Calculated properties

Formula; Space group; Functional; E_form [eV per atom]
intermetallic La₃Mg₂Ga; P3̄m1; LDA; -0.25
palladium platinum selenide (Pd₂PtSe₆); R3̄; BEEF-vdW; -0.26
AgLiSe₄SiZn; I4̄; PBEsol; -0.57
intermetallic BaPtAl₆; P4/mmm; rSCAN; -0.54
RbSe₄TeTl; Cm; MACE-MPA-0 (machine-learned potential); -0.42
lanthanum hafnium carbide (LaHfC); Pmmn; r2SCAN; -0.53
AsBa₂BiOSr₂; Imm2; HSE06; -1.64
lanthanum nitride (La₄N₃); I4/mmm; SevenNet-0 (machine-learned potential); -1.17
Hg₂SSe₂Zn; P3m1; r2SCAN; -0.42
CaAgAs; F-43m; HSE06; -0.66
intermetallic BaCaAuAg; F4̄3m; PBEsol; -0.42
intermetallic Sc₂HfAu₂; P3̄m1; LDA; -0.48